[B2GP-PLYP-D3(BJ)//ωB97X-D3(BJ)] gas-phase ion-pair formation e⁻ + Cu(vtms) → Cu⁻ + SiMe3(vinyl)⁺ + e⁻, vtms: vinyltrimethylsilane (remark: not checked against measurements): thermochemical threshold energy at 0 K = 8.49 eV
[harmonic transition-state theory on RPBE//rev-vdW-DF2] F atom transfer from adsorbed SiH₃F to the Si-terminated Mo₃Si(110) surface, leaving SiH₃*: log10 of the forward rate constant in s⁻¹ (200 °C) = 6.7, log10 of the forward rate constant in s⁻¹ (300 °C) = 7.7, log10 of the forward rate constant in s⁻¹ (400 °C) = 8.5, log10 of the backward rate constant in s⁻¹ (300 °C, per site at unit coverages) = 9.3, log10 of the reaction probability per collision from the gas (300 °C) = -1.0
[r2SCAN] low-density a-InGaZnO₄ model with ρ = 5.24 g·cm⁻³, Ga atom (with a share of the trapped electrons; neighbours O at 1.85, 1.96 and 2.06 Å; nearest metal Zn at 2.41 Å; 1.71 Å from the defect) at an O vacancy (charge 0; the missing O was bonded to 2 Ga and 1 Zn; nearest metals Ga at 1.7 Å, Ga at 1.8 Å, Zn at 1.9 Å, Zn at 2.9 Å and Zn at 3.6 Å) (remark: such values missed their lab check; a learned potential made the glass): quadrupole coupling C_Q of ⁷¹Ga = -33.3 MHz, field-gradient asymmetry η = 0.58
[r2SCAN] amorphous In-Zn oxide (In:Zn = 2:1), O atom (bonded to 4 In; 2.58 Å from the defect) at an O vacancy (charge +2; the missing O was bonded to 3 In; nearest metals In at 2.2 Å, In at 2.4 Å, In at 2.6 Å, In at 3.2 Å and Zn at 3.3 Å) (remark: not checked against measurements; a learned potential made the glass; without the cell's charged background, about 0.2 eV higher per unit of positive charge; with the core hole its sign may differ): initial-state O 1s binding-energy shift (relative to its element's mean in the defect-free film) = 0.12 eV, initial-state O 1s binding-energy shift (relative to the same atom without the defect) = 0.40 eV
[HSE06 ΔSCF on r2SCAN geometries] amorphous multicomponent oxide with In, Ga and Zn cations in a mole ratio of 2:1:1, O atom (neighbours Zn at 2.01 Å (which has 4 O), In at 2.08 Å (5 O), In at 2.09 Å (5 O); 2.56 Å from the defect) at an O vacancy holding one H (charge +1; as H on metal; the missing O was bonded to 1 In and 2 Ga; nearest metals Ga at 1.8 Å, In at 2.0 Å, Ga at 2.7 Å, Zn at 3.2 Å and In at 3.3 Å) (remark: not checked against measurements; a learned potential made the glass; without the cell's charged background, about 0.2 eV higher per unit of positive charge): core-level O 1s binding-energy shift (relative to its element's mean in the defect-free film) = -0.02 eV
[LAK + Landauer transport] hydrogen impurity at the Σ5 (310)[001] symmetric tilt boundary in fcc rhodium, at interstitial sites, 4.38 atoms nm⁻² of solute (remark: the same calculation in r2SCAN missed its lab check on pure metals' clean boundaries; may not be converged): specific resistance added to the clean boundary's = 0.015 fΩ m², specific resistance = 0.518 fΩ m², mean electron reflection probability = 55.2 %, Landauer conductance per area = 1.067 ×10¹⁵ S/m²
[HISS] hydrogen interstitial near the heterointerface of an amorphous HfO₂ film on amorphous Al₂O₃, 4.5 Å from interface 2 in a-HfO₂, bonded to 1 O for q = +1 and to 2 Hf for q = -1 (remark: one site in one model; the H stays a proton, with its electrons on the stack's own atoms; not converged with the cell's size; the same calculation in HSE06 missed its lab check): effective correlation energy U (charge 0) = -2.81 eV
[PBEsol on r2SCAN geometries] interstitially incorporated In in amorphous SiO₂, charge state q = 0, lowest-energy site per supercell, averaged over supercells (remark: not checked against measurements; a learned potential made the glass): solution energy (against bulk In) = 2.47 eV, solution energy (against a free In atom) = -0.25 eV
[ωB97M-V/SMD//B3LYP-D4 with no outer waters] aqueous-phase [Cr(HO₂)(H₂O)₅]2+, octahedral, quartet, ligand bound by 1 O, protonated at O; ligand, in any protonation state: peroxide: HOMO energy = -10.262 eV, LUMO energy (may be a diffuse state) = 0.041 eV, continuum solvation energy = -997.6 kJ/mol, dipole moment (about the center of mass) = 12.33 D
[HSE06] C dangling bond (backed by three Si, a C adatom over a second-layer C) near the interface of SiO2 on the polar faces of 4H-SiC, 0.5 Å into the amorphous SiO2 from interface 1, the Si face, (0001), of 4H-SiC against SiO2, total charge 0, reaction: C• + H2 → C-H + H (remark: one path at one site in one model; the released atom ends up bonded, not free; this method missed its lab check): forward barrier = 0.54 eV, reverse barrier = 2.71 eV, reaction energy (final less initial state) = -2.18 eV
[r2SCAN-D4//PBE0-D3(BJ)] gas-phase reaction TiBr4 + H2O → TiBr3(OH) + HBr (remark: not checked against measurements): reaction enthalpy at 298 K = 13.4 kJ/mol
[one-shot HSE06 on r2SCAN+rVV10 orbitals and geometries] m-Hf₀.₅Zr₀.₅O₂ (010) slab in vacuum (P21/c, 6 cation layers), alternating Hf and Zr planes, 1 H₂O adsorbed per 27 Å² cell on each surface (remark: this method missed its lab check; sensitive to the arrangement of H; the k-mesh can miss a band edge): ionisation energy (from the bulk band edge, face with the higher vacuum level) = 7.82 eV, ionisation energy (from the bulk band edge, face with the lower vacuum level) = 7.60 eV
[r2SCAN on HSE06 geometries] zinc-blende Si₀.₅Ge₀.₅ (No. 216), Si self-interstitial, an ordered alloy, charge -1, spin 1/2, about C1 symmetry, nucleus: Si with 1 Si at 2.37 Å and 3 Ge at 2.41 to 2.42 Å, 2.92 Å from the atom with the most spin (remark: the state is in doubt; probably depends on the cell's size; the isotropic part lacks core polarization): isotropic ²⁹Si hyperfine coupling a = -124 MHz, axial ²⁹Si hyperfine coupling b (A∥ = a + 2b) = -2.82 MHz
[r2SCAN on r2SCAN+rVV10 geometries] (2×2)-O/Ru(0001) (0.25 ML, hcp hollow), surface Ru atom (bonded to 9 Ru, and to C of the adsorbate; 1.2 Å below the adsorbate-free surface's top heavy atom) beside intact adsorbed (2,4-dimethylpentadienyl)(ethylcyclopentadienyl)ruthenium, adsorption density 0.99 nm⁻²: Bader charge of Ru (ground state) = 0.08 e, Bader charge of Ru (with the core hole, counting its charge) = -0.22 e
[LAK on r2SCAN geometries] amorphous gallium-zinc oxide (1:5 Ga:Zn), O atom (bonded to 4 Zn; 3.48 Å from the defect) at an O vacancy (charge +2; the missing O was bonded to 4 Zn; nearest metals Zn at 2.3 Å, Zn at 2.7 Å, Zn at 2.8 Å, Zn at 3.4 Å and Zn at 3.7 Å) (remark: such values missed their lab check; a learned potential made the glass): quadrupole coupling C_Q of ¹⁷O = 2.03 MHz
[r2SCAN on r2SCAN+rVV10 geometries] a free-standing (111) film of 2 cation layers cut from monoclinic (P21/c) ZrO2, with 4 H2O taken up on each face per 49 Å² cell (remark: not checked against measurements; sensitive to the arrangement of H): magnitude of the difference between its faces' vacuum levels = 0.02 eV
[transition-state theory on r2SCAN+rVV10 (no better than guessing on published processes)] bare Ru(0001) versus amorphous SiO2 with 4.1 OH per nm², initial uptake of triethylaluminium after the inhibitor aniline (100 Pa; a layer with a one-molecule gap in each cell wherever it stays), precursor at 10 Pa (remark: this method missed its lab check on sticking probabilities; first steps on ideal surfaces, not a film's selectivity; one patch of a glass that a learned potential made; the slab has a lower form; this approach missed its lab check on selectivity; uptake on Ru(0001) may be too high): log10 of the uptake rate on Ru(0001) over that on SiO2 (150 °C) = 0.0, log10 of the uptake rate on Ru(0001) over that on SiO2 (250 °C) = 0.0, log10 of the uptake rate on Ru(0001) over that on SiO2 (350 °C) = 0.0
[transition-state theory on r2SCAN-D4//PBE0-D3(BJ)] gas-phase reaction AsH2Cl → AsH + HCl (remark: not checked against measurements; the products need a change of spin): log10 of the high-pressure rate constant in s⁻¹ (200 °C) = -10.1, log10 of the high-pressure rate constant in s⁻¹ (300 °C) = -5.9, log10 of the high-pressure rate constant in s⁻¹ (400 °C) = -2.9
[r2SCAN on r2SCAN+rVV10 geometries] amorphous SiO₂ bearing 4.1 silicon-bound CH₃ groups per square nanometer, surface Si atom (bonded to 2 O and C, and to C of the adsorbate; 2.2 Å below the adsorbate-free surface's top heavy atom) beside reacted AlEt3 (split into C4H10Al (on O) and C2H5 (on Si)), adsorption density 0.69 nm⁻² (remark: one small patch, and a learned potential made the glass; other products may be lower): Bader charge of Si (ground state) = 3.00 e, Bader charge of Si (with the core hole, counting its charge) = 2.54 e
[PBEsol on rescaled r2SCAN geometries] NbAs (No. 109), free-standing (001) slab, 0.59 nm thick,, thickness: 4 atomic layers, termination: asymmetric (Nb on top), top-side adsorbate: ordered N at 8.3 atoms/nm², temperature: 300 K, transport axis: in-plane <100> with the higher conductance (remark: not checked against measurements): ballistic conductance per width (Fermi level shifted by -0.2 eV) = 6.25 G₀/nm, ballistic conductance per width (Fermi level shifted by -0.1 eV) = 6.98 G₀/nm, ballistic conductance per width (Fermi level shifted by +0.1 eV) = 4.85 G₀/nm, ballistic conductance per width (Fermi level shifted by +0.2 eV) = 3.91 G₀/nm
[ωB97M-V/SMD//B3LYP-D4] the aqueous cleavage of the Si-O bond of Si(OSiH3)(OH)2-OSiH3 (a cluster model of SiO2) by water (helped by NH3), 3 further explicit waters, etchant at 1 mol/L, associative path (remark: this method missed its lab check): Gibbs energy of the reactant complex relative to the separated reactants (25 °C) = 11.7 kJ/mol, Gibbs energy of the first transition state relative to the separated reactants (Si-O forms and H transfer, 25 °C) = 54.2 kJ/mol, Gibbs energy of the intermediate relative to the separated reactants (adduct, 25 °C) = 35.0 kJ/mol, Gibbs energy of the second transition state relative to the separated reactants (Si-O breaks, 25 °C) = 67.5 kJ/mol, Gibbs energy of the product complex relative to the separated reactants (25 °C) = 22.8 kJ/mol
[harmonic transition-state theory on optB88-vdW//rev-vdW-DF2] elementary step CCHCHCCCH₂CC* + O* → CCHCHCCCHCC* + OH* on Ir(211) (remark: the same calculation in rev-vdW-DF2 missed its lab check on barriers): log10 of the forward rate constant in s⁻¹ (200 °C, per site at unit coverages) = -6.7, log10 of the forward rate constant in s⁻¹ (300 °C, per site at unit coverages) = -3.4, log10 of the forward rate constant in s⁻¹ (400 °C, per site at unit coverages) = -1.1, log10 of the backward rate constant in s⁻¹ (300 °C, per site at unit coverages) = -0.1
[ωB97X-D3(BJ)] gaseous As(OH)2, name: dihydroxoarsenic: zero-point energy = 0.725 eV, lowest harmonic wavenumber = 129 cm-1, highest harmonic wavenumber = 3878 cm-1
[ωB97X-D3(BJ)] transition state of the gas-phase silylation Ir(MeCp)(cod) + SiH4 → Ir(SiH3)(cod) + MeCpH, singlet path, step 2 of 2; MeCpH: 1-methylcyclopentadiene, cod: 1,5-cyclooctadiene: magnitude of the imaginary frequency = 739 cm-1, Ir-H distance (additional bond between the two reactants) = 1.71 Å, Ir-H Mayer bond order (additional bond between the two reactants) = 0.49, total Hirshfeld charge on the first reactant's atoms = 0.15 e
[CCSD(T)//PBE0-D3(BJ)] gas-phase reaction VMe4 + NH3 → VMe3(NH2) + CH4 (remark: not checked against measurements; the barrier from the reactants' complex may be much higher): activation enthalpy at 298 K (one step, from separated reactants) = 59.1 kJ/mol
[B3LYP-D4/C-PCM with no outer waters] [Ru(C₃H₂O₄)(OH)(H₂O)₃] dissolved in water, octahedral, doublet, ligand bound by 2 carboxyl O; ligand, in any protonation state: malonate: highest harmonic wavenumber = 3807 cm-1
[r2SCAN] Ti (No. 194), B interstitial defect, P_B₂H₆ = P_H₂ = 1 bar, solid solution only, compounds not considered (remark: this method missed its lab check on heats of solution; beyond the dilute limit, so only a formal value): log10 of the solubility in B atoms per host atom (100 °C) = 11.7, log10 of the solubility in B atoms per host atom (400 °C) = 8.8, log10 of the solubility in B atoms per host atom (800 °C) = 7.6
[r2SCAN-D4//ωB97X-D3(BJ)] the gas-phase dissociative ionization e⁻ + Ga(CH2tBu)Cl2 → Ga(CH2tBu)Cl + Cl⁺ + 2 e⁻ (remark: not checked against measurements): thermochemical threshold energy at 0 K = 17.34 eV
[optB88-vdW//rev-vdW-DF2] the reaction CH3OH* + Br* → CH3O* + HBr* on Mo(110) precovered with 5.3 Br per nm², 1.12 nm² cell (remark: not checked against measurements; the layer rearranges into a higher form than its reference, and a lower one may exist): reaction energy (each species adsorbed separately) = 0.71 eV
[RPBE//rev-vdW-DF2] B2(a) → 2 B(a) on WSi₂(112) (tetragonal, Si termination) (remark: not checked against measurements; an adsorbed atom has sunk below the surface): reaction energy (each species adsorbed separately) = 0.39 eV
[r2SCAN+rVV10//rev-vdW-DF2] the reaction H2* + Cl* → HCl* + H* on Si-terminated NiSi2(111) (remark: not checked against measurements): reaction energy (each species adsorbed separately) = 0.83 eV
[rev-vdW-DF2] c-[CH(SiH₂)CHCHCHCH] adsorbed on NbSi₂(101̄2) with Si termination (remark: this method missed its lab check): formation energy (against SiH4(g), CH4(g) and H2(g)) = 3.96 eV